Simulation summary

Zr4Cr2IrRh (space group P4/mmm, no. 123), on the lattice of Nb4Cr2IrRh by r2SCAN meta-GGA => electronic density of states near the Fermi level (within about 0.2 eV) 0.505 states/eV per atom, spin polarization near the Fermi level -58.06 %, maximum local spin moment 1.621 μB
Nb8Cu (space group I4/mmm, no. 139) by vdW-DF2 => electronic density of states near the Fermi level (within about 0.2 eV) 1.156 states/eV per atom
Ti3Co3GeSi2 (space group P-6, no. 174) by DFT-LDA => electronic density of states near the Fermi level (within about 0.2 eV) 0.779 states/eV per atom
W2Co3Ag3 (space group Amm2), at 5 GPa by MS1 => electronic density of states near the Fermi level (within about 0.2 eV) 0.938 states/eV per atom